First-principles data

NpICl₃ in P2₁/m | r2SCAN+rVV10 | formation energy -1.88 eV per atom
C₁₀H₈N₄O₁₄SYb₂ in C2/c | r2SCAN+rVV10 | formation energy -1.13 eV per atom
Ba₂CuRhO₆ (barium copper rhodium oxide) in C2/m | r²SCAN | formation energy -1.72 eV per atom
Ta₂FeCoRh₂Zn₂ in P4̄m2 | r²SCAN | formation energy -0.35 eV per atom
BaIrSi2 in R-3m | r²SCAN | formation energy -0.70 eV per atom
In2Ga5 in C2/m | r²SCAN | formation energy 0.05 eV per atom
Cu₁₂ZnGe₃ (copper zinc germanide) in P4/mmm | r²SCAN | formation energy 0.01 eV per atom
La₅Pd₂Ge₂ (lanthanum palladium germanide) in Cmce | r²SCAN | formation energy -0.79 eV per atom
NiPdGe (nickel palladium germanide) in P6̄2m | r²SCAN | formation energy -0.40 eV per atom
TiTa₈ intermetallic in I4/mmm | r²SCAN | formation energy 0.03 eV per atom
Ni₂RhSn₄ intermetallic in R3̄m | r²SCAN | formation energy -0.24 eV per atom
Y4CTe in C2/c | r²SCAN | formation energy -0.66 eV per atom
Ca₂Rh₅Si₄ (calcium rhodium silicide) in Fmmm | r²SCAN | formation energy -0.94 eV per atom
K₂Ba₂O₃ (potassium barium oxide) in C2/m | r2SCAN+rVV10 | formation energy -2.09 eV per atom
HfTi4Rh5 in P4/mmm | r²SCAN | formation energy -0.80 eV per atom
La₂NSeF in C2/m | r²SCAN | formation energy -2.71 eV per atom